Task: estimate the TM result for W2Si (P-31m, No. 162).
Answer: density of states within about 0.2 eV of the Fermi level 0.405 states/eV per atom

Task: estimate the HSE06 result for TlLi2AsI6 (R-3, No. 148).
Answer: theoretical smallest direct gap 2.690 eV and hole mass (harmonic mean over directions) 0.533 m_e

Task: estimate the LDA result for CdHgZnTe3 (P3m1).
Answer: energy of formation -0.26 eV per atom

Q: What does r2SCAN give for GaNi2Ca (P63/mmc, No. 194)?
A: The density is 5.313 g/cm³, the mean distance to the nearest neighbour is 2.484 Å, the lattice constant a is 4.095 Å and the mean distance from the Ca site to its 14 nearest neighbours is 3.213 Å.